Computed values

Task: estimate the r2SCAN ΔSCF result for N on O's site next to interstitial Li in β-Ga2O3 [C2/m] (charge 0, on the O site with 4 Ga at 1.87 to 2.07 Å, atom: Li with 4 O at 1.77 to 2.13 Å and 2 Ga at 2.30 to 2.34 Å, part of the defect) (remark: such values missed their lab check, which had only other elements).
Answer: Li 1s core-level binding energy shift relative to substitutional Li on the Ga site in charge state -2 1.54 eV, Li 1s initial-state CLS vs. Li_Ga (q = -2) 2.03 eV and final-state relaxation contribution to the Li 1s BE shift (reference: Li on the Ga sublattice at charge -2) -0.49 eV

Task: estimate the r2SCAN ΔSCF result for Be on Ga's site next to interstitial Li in wurtzite GaN [P63mc] (charge 0, atom: Li with 5 N at 1.88 to 2.29 Å, 1 Be at 2.10 Å and 5 Ga at 2.27 to 2.61 Å, part of the defect) (remark: such values missed their lab check, which had only other elements).
Answer: Li 1s core-level binding energy shift relative to substitutional Li on the Ga site in charge state -2 3.28 eV, Li 1s initial-state CLS vs. Li_Ga (q = -2) 3.70 eV and final-state relaxation contribution to the Li 1s BE shift (reference: Li on the Ga sublattice at charge -2) -0.42 eV